crystal; space group; theory; remark; energy of mixing from MnPdGe and NiPdGe in the P-62m structure [meV/atom]
Ge3MnNi2Pd3; Amm2; r2SCAN meta-GGA; doubtful: it includes the strain energy of another functional's geometry; -3.196
Ge3Mn2NiPd3; Amm2; WC; doubtful: it includes the strain energy of another functional's geometry; 28.84